We ran r2SCAN on Pt2BaS3 (P4_12_12, No. 92) (remark: signs depend on the cell's orientation) and found that its ions' part of the Pockels coefficient (r41) is -0.46 pm/V.
We ran r2SCAN on ordered K0.5Li0.5NH2SO3 (P2_1, No. 4) (remark: signs depend on the cell's orientation) and found that its ions' part of the Pockels coefficient (r22) is -0.87 pm/V, its ions' part of the Pockels coefficient (r12) is 0.49 pm/V, its ions' part of the Pockels coefficient (r52) is 0.34 pm/V, its ions' part of the Pockels coefficient (r43) is -0.33 pm/V, its ions' part of the Pockels coefficient (r63) is 0.24 pm/V and its ions' part of the Pockels coefficient (r61) is 0.25 pm/V.
We ran r2SCAN on AgGeBO4 (I-4, No. 82) (remark: signs depend on the cell's orientation) and found that its ions' part of the Pockels coefficient (r13) is -0.19 pm/V, its ions' part of the Pockels coefficient (r51) is -0.13 pm/V, its ions' part of the Pockels coefficient (r63) is 0.55 pm/V and its ions' part of the Pockels coefficient (r41) is -0.07 pm/V.
When ZnSr2SbAs (Cmc2_1, No. 36) is calculated with r2SCAN and r2SCAN+rVV10 (remark: signs depend on the cell's orientation), the ions' part of the Pockels coefficient (r51) is -0.25 pm/V, the ions' part of the Pockels coefficient (r23) is -1.13 pm/V, the ions' part of the Pockels coefficient (r13) is 0.21 pm/V, the ions' part of the Pockels coefficient (r33) is -0.39 pm/V and the ions' part of the Pockels coefficient (r42) is 0.02 pm/V.
We ran r2SCAN and r2SCAN+rVV10 on CsC4O3SF9 (P21) (remark: signs depend on the cell's orientation) and found that its ions' part of the Pockels coefficient (r32) is -0.17 pm/V, its ions' part of the Pockels coefficient (r43) is -0.01 pm/V, its ions' part of the Pockels coefficient (r63) is -0.15 pm/V, its ions' part of the Pockels coefficient (r41) is 0.14 pm/V, its ions' part of the Pockels coefficient (r61) is -0.09 pm/V and its ions' part of the Pockels coefficient (r12) is 0.05 pm/V.
When TlBSe3 (Cc) is calculated with r2SCAN (remark: signs depend on the cell's orientation), the ions' part of the Pockels coefficient (r62) is 6.51 pm/V, the ions' part of the Pockels coefficient (r51) is 3.69 pm/V, the ions' part of the Pockels coefficient (r13) is 1.77 pm/V, the ions' part of the Pockels coefficient (r33) is -0.19 pm/V, the ions' part of the Pockels coefficient (r31) is -2.92 pm/V and the ions' part of the Pockels coefficient (r11) is -1.47 pm/V.
We ran r2SCAN on Ca2GeB2O7 (P-421m) (remark: signs depend on the cell's orientation) and found that its ions' part of the Pockels coefficient (r63) is -0.09 pm/V and its ions' part of the Pockels coefficient (r41) is -0.06 pm/V.
When YScO2(O2) (Cm) is calculated with r2SCAN (remark: signs depend on the cell's orientation), the ions' part of the Pockels coefficient (r21) is -2.14 pm/V, the ions' part of the Pockels coefficient (r62) is -1.74 pm/V, the ions' part of the Pockels coefficient (r11) is 1.69 pm/V, the ions' part of the Pockels coefficient (r42) is -1.08 pm/V, the ions' part of the Pockels coefficient (r53) is -0.82 pm/V and the ions' part of the Pockels coefficient (r33) is 0.76 pm/V.